At the r²SCAN+rVV10 level, orthorhombic Sr3As4 [Fdd2] shows a modulus of elasticity in shear of 26 GPa and a modulus of elasticity in tension of 65 GPa.